{"compound": "(010)-oriented Pd6Cu5Ge surface", "space_group": "Cmmm", "system": "6.3 Å film", "method": "BEEF-vdW", "remark": "doubtful", "electronic density of states near the Fermi level (within about 0.2 eV) [states/eV per atom]": 0.403}
{"compound": "(001)-oriented LaPdSn2 surface", "space_group": "Cmcm", "system": "9.3 Å film", "method": "DFT-r2SCAN", "electronic density of states near the Fermi level (within about 0.2 eV) [states/eV per atom]": 0.525}
{"compound": "(0001)-oriented Y2Pd6B surface", "space_group": "R-3m", "system": "9.3 Å film", "method": "DFT (LDA)", "electronic density of states near the Fermi level (within about 0.2 eV) [states/eV per atom]": 0.385}
{"compound": "(11-20)-oriented VWTaC3 surface", "space_group": "P3m1", "system": "9.2 Å film", "method": "SG4", "electronic density of states near the Fermi level (within about 0.2 eV) [states/eV per atom]": 0.431}
{"compound": "BaCu2In", "space_group": "P63/mmc", "method": "DFT-PBEsol", "electronic density of states near the Fermi level (within about 0.2 eV) [states/eV per atom]": 0.573}
{"compound": "MnPdGa2", "space_group": "P4/mmm", "method": "DFT (LDA)", "electronic density of states near the Fermi level (within about 0.2 eV) [states/eV per atom]": 0.460, "average Fermi velocity [10⁵ m/s]": 4.516, "spin polarization around the Fermi energy [%]": -36.43, "maximum local spin moment [Bohr magnetons]": 2.091}
{"compound": "(10-10)-oriented IrNi5 surface", "space_group": "P-62m", "system": "15.0 Å film", "method": "DFT-HSE06", "electronic density of states near the Fermi level (within about 0.2 eV) [states/eV per atom]": 0.175, "spin polarization around the Fermi energy [%]": 15.15, "maximum local spin moment [Bohr magnetons]": 1.249}
{"compound": "CuInSn", "space_group": "P4_2/mmc", "method": "vdW-DF-cx", "electronic density of states near the Fermi level (within about 0.2 eV) [states/eV per atom]": 0.343}
{"compound": "(110)-oriented WRu2Ga surface", "space_group": "P4/mmm", "system": "6.3 Å film", "method": "r²SCAN+SOC", "electronic density of states near the Fermi level (within about 0.2 eV) [states/eV per atom]": 0.855}
{"compound": "(101)-oriented Ti5Co4Al surface", "space_group": "P4/mmm", "system": "11.3 Å film", "method": "DFT-PBEsol", "electronic density of states near the Fermi level (within about 0.2 eV) [states/eV per atom]": 1.054, "spin polarization around the Fermi energy [%]": 10.19, "maximum local spin moment [Bohr magnetons]": 0.748}
{"compound": "SrCa4Mg", "space_group": "P4/mmm", "method": "DFT-HSE06", "electronic density of states near the Fermi level (within about 0.2 eV) [states/eV per atom]": 0.855}
{"compound": "VMo2", "space_group": "I4/mmm", "method": "MVS", "electronic density of states near the Fermi level (within about 0.2 eV) [states/eV per atom]": 0.475, "average Fermi velocity [10⁵ m/s]": 7.092}
{"compound": "(110)-oriented ErAu4 surface", "space_group": "I4/m", "system": "9.4 Å film", "method": "DFT-r2SCAN", "electronic density of states near the Fermi level (within about 0.2 eV) [states/eV per atom]": 0.808, "spin polarization around the Fermi energy [%]": -60.08, "maximum local spin moment [Bohr magnetons]": 2.882}
{"compound": "VCr", "space_group": "Fd-3m", "system": "(111) surface, 6.6 Å film", "method": "DFT-PBEsol", "electronic density of states near the Fermi level (within about 0.2 eV) [states/eV per atom]": 1.071}
{"compound": "(110)-oriented LaAgCu surface", "space_group": "C2/m", "system": "7.7 Å film", "method": "r²SCAN+SOC", "electronic density of states near the Fermi level (within about 0.2 eV) [states/eV per atom]": 0.727}
{"compound": "Mn2Bi3", "system": "slab model of the (0001) surface, about 9 Å thick", "method": "DFT-PBEsol", "electronic density of states near the Fermi level (within about 0.2 eV) [states/eV per atom]": 0.785, "spin polarization around the Fermi energy [%]": -8.45, "maximum local spin moment [Bohr magnetons]": 3.844}
{"compound": "(100)-oriented YbRu2Ge2 surface", "space_group": "I4/mmm", "system": "8.4 Å film", "method": "DFT-PBEsol", "remark": "doubtful: the average over energy may be far from the value at the Fermi level itself, and can even change the other way", "electronic density of states near the Fermi level (within about 0.2 eV) [states/eV per atom]": 2.042}
{"compound": "Sc3Cu2Al", "space_group": "P4/mmm", "system": "(101) surface, 9.2 Å film", "method": "WC", "electronic density of states near the Fermi level (within about 0.2 eV) [states/eV per atom]": 1.179}
{"compound": "CrCo2", "space_group": "Cmcm", "method": "DFT-PBEsol", "electronic density of states near the Fermi level (within about 0.2 eV) [states/eV per atom]": 1.117, "Voigt–Reuss–Hill shear modulus [GPa]": 157.0, "VRH Young's modulus [GPa]": 399.8, "Poisson's ratio from the Hill-averaged bulk and shear moduli": 0.273, "polycrystalline longitudinal sound velocity [km s⁻¹]": 7.395, "transverse wave speed c_T in a polycrystalline solid [km s⁻¹]": 4.130}
{"compound": "HfNb2Se6", "space_group": "C2/m", "system": "isolated sheet, 1 layer", "method": "r²SCAN+SOC", "electronic density of states near the Fermi level (within about 0.2 eV) [states/eV per atom]": 0.567}
{"compound": "Ta2W4Mo", "space_group": "Cm", "method": "MGGAC", "electronic density of states near the Fermi level (within about 0.2 eV) [states/eV per atom]": 0.368}
{"compound": "SrAg2In5", "system": "slab model of the (010) surface, about 12 Å thick (on the ordered crystal's own axes), with Tl for the outermost In", "method": "HSE03", "remark": "doubtful", "electronic density of states near the Fermi level (within about 0.2 eV) [states/eV per atom]": 0.408}
{"compound": "(100)-oriented SrAuP surface", "space_group": "I4_1md", "system": "8.5 Å film", "method": "DFT-PBEsol", "electronic density of states near the Fermi level (within about 0.2 eV) [states/eV per atom]": 0.369}
{"compound": "YMn2Si2", "space_group": "I4/mmm", "method": "optB86b-vdW", "electronic density of states near the Fermi level (within about 0.2 eV) [states/eV per atom]": 0.536, "spin polarization around the Fermi energy [%]": -4.94, "maximum local spin moment [Bohr magnetons]": 1.744, "measured": "ordered moment 2.4 μB (for Mn)"}